Calculated properties

formula	symmetry	case	method	remark	result
LaMnOTe2	C2/m	Sb substituting for Te (3-fold site), 1 in 12	sX-LDA	not the ground state	net spin moment of the cell 26.21 μB; largest spin moment on one atom 4.650 μB
CuSnSb₂ (110) surface	I4̄2d	6.5 Å thick film	DFT-LDA	-	work function 5.0 eV
strontium tellurate (001) surface	C2/c	4.1 Å thick film	r2SCAN meta-GGA	doubtful: it includes the strain energy of another functional's geometry	surface energy 0.6 J/m2
FeCo3Pd2	P3m1	-	r2SCAN meta-GGA	without LO-TO splitting	highest zone-center phonon frequency 296 cm-1
BaAuGe	P6₃/mmc	In(Au), substitution level 1/8	HSE06 hybrid DFT	doubtful	substitution energy -0.2 eV
AgCuNiSn	Ama2	Au(Cu), substitution level 1/8	PBEsol+DMFT	-	largest lasting moment of a d shell in the paramagnet 0.082 μB; largest instantaneous moment of a d shell 0.947 μB
BaAu (100) surface	Pnma	8.3 Å thick film	rMS-RPBEl	doubtful: it includes the strain energy of another functional's geometry	surface energy 0.5 J/m2
Ta4Rh	I4/m	(110) surface, 10.1 Å film	MS1	-	density of states within about 0.2 eV of the Fermi level 1.232 states/eV per atom
CuSO₃	C2/m	neutral V(O) (3-fold site), periodic cell with 30 atoms	HSE03	-	calculated widest gap near the Fermi level 1.762 eV; calculated gap between filled and empty levels 0.913 eV; net spin moment of the cell 0.000 μB; largest spin moment on one atom 0.721 μB
tin(IV) sulfide	-	O(S) in a sheet, substitution level 1/24	DFT (PBEsol)	-	electron affinity 5.2 eV
TaAu₄	I4/mmm	-	HSE06 hybrid DFT	-	density of states within about 0.4 eV of the Fermi level 0.364 states/eV per atom
Ti₈CN₄	R3̄m	neutral V(N) (site 1 of 2), periodic cell with 26 atoms	r²SCAN-L	-	density of states within about 0.4 eV of the Fermi level 0.661 states/eV per atom